Simulation summary

| Formula | System | Method | Remark | Result |
|---|---|---|---|---|
| gaseous IrCp(NMe3) | name: (cyclopentadienyl)(trimethylamine)iridium | ωB97X-D3(BJ) | - | ZPE correction 5.661 eV |
| gaseous SiF(NH3) | name: amminefluorosilicon | ωB97X-D3(BJ) | - | ZPE correction 1.107 eV; lowest harmonic vibrational frequency 58 1/cm; maximum harmonic vibrational wavenumber 3614 1/cm |
| gaseous PtS2 | name: platinum disulfide | ωB97X-D3(BJ) | - | ZPE correction 0.063 eV |
| gaseous MoO2(acac)⁺ | singlet, cation of: (acetylacetonato)dioxomolybdenum | ωB97X-D3(BJ) | - | ZPE correction 3.284 eV |
| gaseous CF2I2⁺ | doublet, rearranged, cation of: difluorodiiodomethane | ωB97X-D3(BJ) | - | ZPE correction 0.310 eV; lowest harmonic vibrational frequency 142 1/cm; maximum harmonic vibrational wavenumber 1290 1/cm |
| gaseous Co(acac)2 | name: bis(acetylacetonato)cobalt | ωB97X-D3(BJ) | - | ZPE correction 6.182 eV |
| gaseous PbH3 | name: lead trihydride | ωB97X-D3(BJ) | - | ZPE correction 0.456 eV |
| gaseous LaCl2(OiPr)⁺ | doublet, cation of: dichloro(isopropoxo)lanthanum | ωB97X-D3(BJ) | - | ZPE correction 2.665 eV |
| gaseous GeMe2(CF3)⁺ | singlet, cation of: dimethyl(trifluoromethyl)germanium | ωB97X-D3(BJ) | - | ZPE correction 2.367 eV |
| gaseous PhEt⁺ | doublet, cation of: ethylbenzene | ωB97X-D3(BJ) | - | ZPE correction 4.249 eV |
| gaseous AlMe(O2CH)⁻ | singlet, rearranged, anion of: (formato)(methyl)aluminium | ωB97X-D3(BJ) | - | ZPE correction 1.566 eV |
| gaseous SeCl(SMe) | name: chloro(methanethiolato)selenium | ωB97X-D3(BJ) | - | ZPE correction 1.114 eV; lowest harmonic vibrational frequency 86 1/cm; maximum harmonic vibrational wavenumber 3186 1/cm |
| gaseous Al(SiH3) | name: (silyl)aluminium | ωB97X-D3(BJ) | - | ZPE correction 0.633 eV; lowest harmonic vibrational frequency 276 1/cm; maximum harmonic vibrational wavenumber 2183 1/cm |
| gaseous FeCpCl(CO) | name: carbonylchloro(cyclopentadienyl)iron | ωB97X-D3(BJ) | a ground state's spin is unsure | ZPE correction 2.575 eV |
| gaseous ZrF2(NMe2)2⁻ | doublet, anion of: bis(dimethylamido)difluorozirconium | ωB97X-D3(BJ) | the ion is at best metastable | ZPE correction 4.510 eV |
| gaseous SnH(NMe2) | name: (dimethylamido)hydridotin | ωB97X-D3(BJ) | - | ZPE correction 2.405 eV |
| gaseous Ni(CO)3(CNMe) | name: tricarbonyl(methyl isocyanide)nickel | ωB97X-D3(BJ) | - | ZPE correction 1.952 eV |
| gaseous NCl2Br⁺ | doublet, cation of: bromodichloroamine | ωB97X-D3(BJ) | - | ZPE correction 0.182 eV |
| gaseous ZnCl(NEt2)⁻ | doublet, anion of: chloro(diethylamido)zinc | ωB97X-D3(BJ) | - | ZPE correction 3.762 eV |
| gaseous Nb(NtBu)H2 | name: (tert-butylimido)dihydridoniobium | ωB97X-D3(BJ) | - | ZPE correction 3.780 eV |
| gaseous Te(tBu)F⁺ | doublet, cation of: (tert-butyl)fluorotellurium | ωB97X-D3(BJ) | - | ZPE correction 3.363 eV |
| gaseous C2F6⁺ | doublet, cation of: hexafluoroethane | ωB97X-D3(BJ) | - | ZPE correction 0.783 eV; lowest harmonic vibrational frequency 19 1/cm; maximum harmonic vibrational wavenumber 1506 1/cm |
| gaseous Ni(CO)2(N2)⁺ | doublet, cation of: dicarbonyl(dinitrogen)nickel | ωB97X-D3(BJ) | - | ZPE correction 0.619 eV; lowest harmonic vibrational frequency 50 1/cm; maximum harmonic vibrational wavenumber 2506 1/cm |
| gaseous SiOCl | name: chlorooxosilicon | ωB97X-D3(BJ) | - | ZPE correction 0.123 eV |